[SCAN] SrPd3Li2 (P6/mmm): D(E) averaged from about 0.2 eV below to about 0.2 eV above EF = 0.266 states/eV per atom